DFT results

Crystal	Symmetry	Functional	Result
tetragonal O4RhTa	I41md	r2SCANh	band gap by r2SCANh 2.30 eV
glaserite-type NaO8Rb3Ru2	-	r2SCANh	band gap by r2SCANh 2.31 eV; excess of the least direct gap over the band gap by r2SCANh 0.02 eV